Calculated properties

Within PBEsol, YNp3Sb4 (No. 221) is found to have an alloy formation enthalpy from the Fm-3m parent compounds NpSb and YSb of 0.303 meV per atom and a νH of 0.320.
Within HISS, Y3NpSb4 (No. 221) (remark: doubtful: it includes the strain energy of another functional's geometry) is found to have an alloy formation enthalpy from the Fm-3m parent compounds NpSb and YSb of -1.069 meV per atom.